Q: What does DFT (r2SCAN) give for Ba2Sc2Mg15 (R-3m)?
A: The enthalpy of formation is -0.04 eV per atom.

Q: What does r2SCAN+U give for triclinic CaCrO₃ (P1̄)?
A: The magnitude of the Cr quadrupole coupling constant is 20.5 MHz and the max. NQR freq. (Cr) is 11.2 MHz.

Q: What does DFT (r2SCAN) give for Ce4Si2O7S3 (I41/amd)?
A: The minimum Si–O interatomic distance is 1.62 Å, the minimum Ce–O interatomic distance is 2.41 Å and the minimum Ce–S interatomic distance is 2.89 Å.

Q: What does DFT (r2SCAN) give for monoclinic Nb₂V₄C₃P₃ (C2/c)?
A: The electronic DOS at the Fermi energy is 0.43 per eV per atom.